Simulation summary

cubic inverse perovskite Ca3SiO / r²SCAN / net magnetic moment 0.00 μB per atom
CrB-type RhTh / r²SCAN / formation energy -1.00 eV per atom [experimental value: formation enthalpy = -232.6 kJ/mol (orthorhombic, 298 K)]
KTl2InCl4 (space group I4/mmm), neutral Cl vacancy / r2SCAN+rVV10 / change of the net moment by a vacancy 0.00 μB
Pd2GaAl (space group P21) / r²SCAN / density 8.84 g/cm³ / energy above competing phases 0 meV/atom / cohesive energy 4.45 eV/atom / states at Fermi level 0.26 per eV per atom
Ir2PaSi2 (space group I4/mmm, #139) / r²SCAN / density 13.66 g/cm³ / energy above competing phases 56 meV/atom / cohesive energy 7.02 eV/atom / states at Fermi level 0.52 per eV per atom
CaBaSi2 (space group Pmmn, #59) / GGA-PBE / density 3.52 g/cm³ / energy above competing phases 15 meV/atom / cohesive energy 3.71 eV/atom / states at Fermi level 0.37 per eV per atom
GeSi10N12 (space group I-43m) / r²SCAN / calculated band gap 4.54 eV
La2Rh2Ga (space group P4/mbm) / r²SCAN / calculated band gap 0.00 eV
L10 AuAg(2 0 1) surface / r²SCAN / surface energy 1.02 J/m²
zircon-type VLuO4 (space group I41/amd, #141) / r²SCAN / formation energy -3.25 eV per atom
HgRb2F4 (space group I4/mmm, #139) / rev-vdW-DF2 / density 5.07 g/cm³ / energy above competing phases 9 meV/atom
Mo6CdS8 (space group R-3, #148) / r²SCAN / volume 18.5 Å³ per atom